DD-PBE0 on HSE06 geometries run on 4H-SiC, defect pair of vanadium at the Si position and a Si-on-C antisite, 4H polytype, charge -1, spin 1, on the quasi-cubic site of C and the quasi-cubic site of Si, about C3v symmetry, nucleus: V with 4 C at 2.00 to 2.42 Å and 4 Si at 2.28 to 2.65 Å, part of the defect and with the most spin (remark: not checked against measurements) finished: eQV_zz/h (⁵¹V) = 3.00 MHz
r2SCAN+rVV10//rev-vdW-DF2 run on surface reaction cyclo[CH(SiI2)CHCHCHCH]* -> cyclo[CH(SiI)CHCHCHCH]* + I* on mixed Ni–Si-terminated NiSi(010) (cell setting with b < a < c) (remark: the same calculation in rev-vdW-DF2 missed its lab check; a bond is so stretched that an adsorbate may be little more than its pieces) finished: activation energy (Ea) relative to the adsorbed reactant state = 0.12 eV
BEEF-vdW on rev-vdW-DF2 geometries run on bare AlN(10-10), ordered monolayer of the alcohol C12H26O (R-OH → RO* + H*, R = dodecyl, H* on a surface anion), 2.59 molecules per nm², 2 per cell (remark: this kind of calculation missed its lab check; such changes were mostly too negative) finished: change in work function after coating, taken as the vacuum-level step with band bending neglected = -0.16 eV
rev-vdW-DF2 run on clean copper (111) surface, ordered monolayer of the alcohol C10H5F17O (R-OH → RO* + ½ H2, R = 1H,1H,2H,2H-perfluorodecyl), surface density 3.04 molecules per nm², 1 in each cell (remark: this kind of calculation missed its lab check; such changes were mostly too negative) finished: WF shift vs. uncoated substrate = -0.21 eV